First-principles data

Compound & Space group & Case & Method & Result \\
\hline
aluminum nitride (AlN) & #186 & ordered alloy with Si on 1 of 8 N sites, wurtzite structure, neutral Al8N7Si cell of symmetry P3m1, in tension along [0001], other stresses relaxed & DFT-r2SCAN & magnetic moment (per 16-atom cell, at 0% tensile strain) 0.85 μB; magnetic moment (per 16-atom cell, at 1% tensile strain) 0.81 μB; magnetic moment (per 16-atom cell, at 2.5% tensile strain) 0.75 μB; magnetic moment (per 16-atom cell, at 5% tensile strain) 0.69 μB; magnetic moment (per 16-atom cell, at 7.5% tensile strain) 0.65 μB; magnetic moment (per 16-atom cell, at 8.8% tensile strain) 0.63 μB \\
nickel (Ni) & #225 & in tension along [111], other stresses relaxed & DFT-PBEsol & magnetic moment (per 1-atom cell, at 0% tensile strain) 0.62 μB; magnetic moment (per 1-atom cell, at 1% tensile strain) 0.62 μB; magnetic moment (per 1-atom cell, at 2.5% tensile strain) 0.63 μB; magnetic moment (per 1-atom cell, at 5% tensile strain) 0.63 μB; magnetic moment (per 1-atom cell, at 7.5% tensile strain) 0.64 μB; magnetic moment (per 1-atom cell, at 10% tensile strain) 0.64 μB \\